Within PBEsol, Ta₄V₂C₃N₃ (space group #189) is found to have a density ρ of 12.23 g/cm^3, a ⟨d_NN⟩ of 2.160 Å, a lattice constant a of 5.035 Å, a c of 5.589 Å and an average distance from the V site to its 6 nearest neighbors of 2.143 Å.
Within PBE, Zn₅HgSe₂Te₄ (space group #156) is found to have a density ρ of 5.772 g/cm^3, a ⟨d_NN⟩ of 2.606 Å, a lattice constant a of 4.311 Å, a c of 21.38 Å and an average distance from the Zn site to its 4 nearest neighbors of 2.625 Å.
Within PBEsol, In4PAsSb2 (space group P3m1) is found to have a density ρ of 5.485 g/cm^3, a ⟨d_NN⟩ of 2.671 Å, a lattice constant a of 4.414 Å, a c of 14.51 Å and an average distance from the In site to its 4 nearest neighbors of 2.712 Å.
AgPbN (space group #186) was studied in PBE, where its density ρ equals 9.870 g/cm^3, its ⟨d_NN⟩ equals 2.421 Å, its lattice constant a equals 3.476 Å, its c equals 10.58 Å and its average distance from the Pb site to its 3 nearest neighbors equals 2.334 Å.
In the lab, CdI2 (α, hexagonal) shows a density of 5.67 g/cm³ (303 K). Within rVV10, cadmium iodide (space group #166) is found to have a density ρ of 5.547 g/cm^3, a ⟨d_NN⟩ of 3.043 Å, a lattice constant a of 4.311 Å, a c of 40.88 Å and an average distance from the Cd site to its 6 nearest neighbors of 3.043 Å.
Sb₂Ga₃P₅ (space group #160) was studied in PBEsol, where its density ρ equals 4.371 g/cm^3, its ⟨d_NN⟩ equals 2.431 Å, its lattice constant a equals 3.827 Å, its c equals 54.60 Å and its average distance from the Sb site to its 4 nearest neighbors equals 2.706 Å.
Within PBEsol, Na₂MgGeO₄ (space group #25) is found to have a density ρ of 4.126 g/cm^3, a ⟨d_NN⟩ of 2.023 Å, a lattice constant a of 2.920 Å, a b of 4.220 Å, a c of 6.758 Å and an average distance from the Mg site to its 6 nearest neighbors of 2.095 Å.
In experiments on CdTe (F-43m), the density is 5.84 g/cm³. rock salt cadmium telluride (space group #225) was studied in PBEsol, where its density ρ equals 7.386 g/cm^3, its ⟨d_NN⟩ equals 2.999 Å, its lattice constant a equals 5.998 Å and its average distance from the Cd site to its 6 nearest neighbors equals 2.999 Å.
Within PBE, Cs₂AgLaCl₆ (space group #225) is found to have a density ρ of 3.521 g/cm^3, a ⟨d_NN⟩ of 3.002 Å, a lattice constant a of 11.10 Å and an average distance from the Ag site to its 6 nearest neighbors of 2.770 Å.
Sr₂Zr₂Bi₃Cl₃ (space group #38) was studied in PBE, where its density ρ equals 5.444 g/cm^3, its ⟨d_NN⟩ equals 2.867 Å, its lattice constant a equals 6.381 Å, its b equals 7.369 Å, its c equals 14.15 Å and its average first-shell bond length around the Bi site equals 3.009 Å.
Within PBEsol, HfZrTi2S8 (space group Pm) is found to have a density ρ of 4.732 g/cm^3, a ⟨d_NN⟩ of 2.465 Å, a lattice constant a of 6.392 Å, a b of 3.647 Å, a c of 9.850 Å and a β (conventional cell) of 108.1 degrees.
Experimentally, Ni2Al3 (P-3m1) has a density of 4.9 g/cm³ and a = 4.036, c = 4.901 Å (hexagonal). Within r2SCAN, delta-Ni₂Al₃ (space group #164) is found to have a density ρ of 4.882 g/cm^3, a ⟨d_NN⟩ of 2.421 Å, a lattice constant a of 3.999 Å, a c of 4.872 Å and an average distance from the Ni site to its 11 nearest neighbors of 2.528 Å.
In experiments on S (α, Fddd), the density is 2.06 g/cm³. sulfur (space group #152) was studied in PBE+D3(BJ), where its density ρ equals 2.283 g/cm^3, its ⟨d_NN⟩ equals 2.088 Å, its c equals 4.432 Å and its shortest S–X distance (X any atom) equals 2.088 Å.
Experiment gives unstrained HfC (NaCl type, Fm-3m) a density of 12.67 g/cm³ (X-ray density). Within PBEsol, zinc blende hafnium carbide (uniaxial strain ε = -1.5% along [001]) is found to have a density ρ of 10.04 g/cm^3, a ⟨d_NN⟩ of 2.171 Å, a shortest C–neighbor distance in the first coordination shell of 2.171 Å, a maximum distance from C to its first-shell neighbors of 2.171 Å and a mean transverse normal strain of 0.726 %.
ordered CdS₀.₅Se₀.₅ (space group #59) (at 1.5 gigapascals) was studied in rVV10, where its density ρ equals 6.307 g/cm^3, its ⟨d_NN⟩ equals 2.734 Å and its average distance from the Cd site to its 3 nearest neighbors equals 2.779 Å.
LiAgTe (space group #216) was studied in PBEsol, where its density ρ equals 5.859 g/cm^3, its ⟨d_NN⟩ equals 2.815 Å, its lattice constant a equals 6.501 Å and its average distance from the Te site to its 8 nearest neighbors equals 2.815 Å.